Calculated properties

crystal & symmetry & method & result \\
\hline
C₁₂H₉N₅PtS₂ & P-1, no. 2 & r2SCAN+rVV10 & nearest neighbours (N–H) 1.03 Å; nearest neighbours (C–H) 1.08 Å; nearest neighbours (C–N) 1.17 Å; nearest neighbours (C–S) 1.66 Å; nearest neighbours (Pt–N) 2.05 Å \\
KNb₂PS₁₀ & Pca2₁, no. 29 & r2SCAN+rVV10 & nearest neighbours (P–S) 1.98 Å; nearest neighbours (S–S) 2.02 Å; nearest neighbours (Nb–S) 2.47 Å; nearest neighbours (K–S) 3.25 Å \\
Sr₂Pt₄Ga₃Sn & P-4m2, no. 115 & DFT-r2SCAN & nearest neighbours (Pt–Ga) 2.51 Å; nearest neighbours (Pt–Sn) 2.65 Å; nearest neighbours (Sr–Pt) 3.32 Å \\
FeTiIrO₆ & P-31c, no. 163 & r2SCAN+U & nearest neighbours (Ir–O) 1.96 Å; nearest neighbours (Ti–O) 1.96 Å; nearest neighbours (Fe–O) 2.03 Å \\
NiPdPt & Cmcm, no. 63 & DFT-r2SCAN & nearest neighbours (Ni–Ni) 2.44 Å; nearest neighbours (Ni–Pd) 2.47 Å; nearest neighbours (Ni–Pt) 2.59 Å \\
Fe₃Co₂Ni₃ & Immm, no. 71 & DFT-r2SCAN & nearest neighbours (Fe–Co) 2.46 Å; nearest neighbours (Co–Ni) 2.49 Å; nearest neighbours (Fe–Ni) 2.49 Å \\
V₄Pd & Fmmm, no. 69 & DFT-r2SCAN & nearest neighbours (V–V) 2.50 Å; nearest neighbours (V–Pd) 2.64 Å \\
Mg5RhIr2 & Pbam & DFT-r2SCAN & nearest neighbours (Mg–Rh) 2.58 Å; nearest neighbours (Mg–Ir) 2.71 Å \\
Sc3Pt3Al8 & C2/m & DFT-r2SCAN & nearest neighbours (Pt–Al) 2.48 Å; nearest neighbours (Sc–Al) 2.93 Å \\
Pb₂Zr₃Se₈ & C2/m, no. 12 & r2SCAN+rVV10 & nearest neighbours (Zr–Se) 2.61 Å; nearest neighbours (Pb–Se) 3.01 Å \\
CuVTe2 & P21/m & DFT-r2SCAN & nearest neighbours (Cu–Cu) 2.58 Å; nearest neighbours (Cu–Te) 2.60 Å; nearest neighbours (V–Te) 2.68 Å \\
Ba₂NdCu₂NbO₈ & P4/mmm, no. 123 & r2SCAN+U & nearest neighbours (Nb–O) 1.96 Å; nearest neighbours (Cu–O) 1.99 Å; nearest neighbours (Nd–O) 2.50 Å; nearest neighbours (Ba–O) 2.83 Å \\
Sr₆Ca₂La & P-1, no. 2 & DFT-r2SCAN & nearest neighbours (Ca–La) 4.04 Å; nearest neighbours (Sr–Sr) 4.04 Å; nearest neighbours (Sr–Ca) 4.05 Å; nearest neighbours (Sr–La) 4.05 Å \\
BaMnAgAs₂ & I-4m2, no. 119 & DFT-r2SCAN & nearest neighbours (Ag–As) 2.61 Å; nearest neighbours (Mn–As) 2.61 Å; nearest neighbours (Ba–As) 3.50 Å \\
YAl2Ge & P4/mmm & DFT-r2SCAN & nearest neighbours (Al–Al) 2.94 Å; nearest neighbours (Y–Ge) 2.94 Å \\
KSrReH₉ & Pnma, no. 62 & DFT-r2SCAN & nearest neighbours (Re–H) 1.67 Å; nearest neighbours (Sr–H) 2.54 Å; nearest neighbours (K–H) 2.67 Å \\
Fe₄Co₃ & I4/mmm, no. 139 & DFT-r2SCAN & nearest neighbours (Fe–Co) 2.45 Å \\
Ca5FePb3 & P63/mcm & DFT-r2SCAN & nearest neighbours (Ca–Fe) 3.13 Å; nearest neighbours (Ca–Pb) 3.19 Å; nearest neighbours (Ca–Ca) 3.41 Å \\
Ca2ZnIrO6 & C2/m & DFT-r2SCAN & nearest neighbours (Ir–O) 1.93 Å; nearest neighbours (Zn–O) 2.05 Å; nearest neighbours (Ca–O) 2.30 Å \\
SrTmIO₆ & P-31c, no. 163 & DFT-r2SCAN & nearest neighbours (I–O) 1.88 Å; nearest neighbours (Tm–O) 2.22 Å; nearest neighbours (Sr–O) 2.55 Å \\
AgInF6 & R-3 & DFT-r2SCAN & nearest neighbours (Ag–F) 2.07 Å; nearest neighbours (In–F) 2.08 Å \\
Sb₂XeF₁₆ & P-1, no. 2 & r2SCAN+rVV10 & nearest neighbours (Xe–F) 1.82 Å; nearest neighbours (Sb–F) 1.86 Å \\
Nb₃VS₈ & R-3m, no. 166 & r2SCAN+rVV10 & nearest neighbours (V–S) 2.42 Å; nearest neighbours (Nb–S) 2.46 Å \\
Sc₈Au₂C₃N₃ & P-3m1, no. 164 & DFT-r2SCAN & nearest neighbours (Sc–C) 2.17 Å; nearest neighbours (Sc–N) 2.19 Å; nearest neighbours (Sc–Au) 2.86 Å \\
KLaCdO3 & P21/m & DFT-r2SCAN & nearest neighbours (Cd–O) 2.36 Å; nearest neighbours (La–O) 2.41 Å; nearest neighbours (K–O) 2.64 Å \\
Au6Zn2Sn & C2/m & DFT-r2SCAN & nearest neighbours (Au–Zn) 2.67 Å; nearest neighbours (Au–Sn) 2.83 Å \\
Pd₂Au₃Zn₄ & C2/m, no. 12 & DFT-r2SCAN & nearest neighbours (Au–Zn) 2.64 Å; nearest neighbours (Pd–Zn) 2.66 Å \\
PdCuAg & Cmcm & DFT-r2SCAN & nearest neighbours (Cu–Cu) 2.40 Å; nearest neighbours (Cu–Ag) 2.57 Å; nearest neighbours (Pd–Cu) 2.67 Å \\
K₂Ce₂MgSe₆ & C2/m, no. 12 & r2SCAN+rVV10 & nearest neighbours (Mg–Se) 2.78 Å; nearest neighbours (Ce–Se) 2.85 Å; nearest neighbours (K–Se) 3.29 Å \\
SrCaB2O5 & Pbca & DFT-r2SCAN & nearest neighbours (B–O) 1.36 Å; nearest neighbours (Ca–O) 2.30 Å; nearest neighbours (Sr–O) 2.53 Å \\
Na6GeBr8 & Fm-3m & r2SCAN+rVV10 & nearest neighbours (Ge–Br) 2.83 Å; nearest neighbours (Na–Br) 2.94 Å \\
Cs₂AgGaCl₆ & Fm-3m, no. 225 & r2SCAN+rVV10 & nearest neighbours (Ga–Cl) 2.39 Å; nearest neighbours (Ag–Cl) 2.70 Å; nearest neighbours (Cs–Cl) 3.60 Å \\